AK13 gives orthorhombic Cd$_{3}$S$_{2}$Te [Imm2, no. 44] a computed band gap of 1.98 eV. DD-RSH-CAM gives YLuVAsO8 [I-4m2] a computed band gap of 6.92 eV. HSE06 gives rhombohedral Sc$_{2}$InGaN$_{4}$ [R3m, no. 160] a computed band gap of 2.12 eV. PBE0 predicts that β-selenium dioxide (biaxial ε$_{∥}$ = -0.8%, (001) plane) has a computed band gap of 6.00 eV. PBEsol predicts that tetragonal Hf$_{2}$Nb$_{2}$Ga [I4/mmm, no. 139] has a computed band gap of 0.00 eV. HSE06 gives ScTi3N4 [Pm-3m] a computed band gap of 0.00 eV. HSE06 predicts that hexagonal Ti$_{3}$C$_{2}$Ge [P6$_{3}$/mmc, no. 194] (+1.6% equibiaxial strain in (0001), other strain components zero) has a computed band gap of 0.00 eV. Measurements on unstrained Ti3C2Ge (MAX phase, P63/mmc) find a band gap of 0 eV (a metal, no gap). HSE06+D3(BJ) predicts that gray selenium has a computed band gap of 1.62 eV. In experiments on Se (P3121), the band gap is 1.8 eV (0 K). HSE06 gives cubic Co$_{3}$Ge [Pm$\bar{3}$m, no. 221] a computed band gap of 0.00 eV. vdW-DF-C09 predicts that LaYIrPd [F-43m] has a computed band gap of 0.00 eV. HSEsol+SOC predicts that trigonal HfZrTiTe$_{6}$ [P312, no. 149] has a computed band gap of 0.00 eV. vdW-DF-cx gives orthorhombic AgCu$_{2}$PS$_{4}$ [Pmn2$_{1}$, no. 31] (biaxial ε$_{∥}$ = -0.8%, (001) plane) a computed band gap of 1.15 eV. PBE0 predicts that In2GaAlO6 [P-6m2] (+2.4% biaxial strain in the (0001) plane) has a computed band gap of 3.98 eV. OFR2 gives hexagonal WC [P-6m2] (+3% biaxial strain in the (11-20) plane, other dimensions held) a computed band gap of 0.00 eV. Experimentally, unstrained WC (P-6m2) has a band gap of 0 eV (a metal, no gap). LDA predicts that Mg2SSe [P3m1] has a computed band gap of 2.77 eV. RS-DDH gives Cs2AuBr [R3m] a computed band gap of 4.40 eV.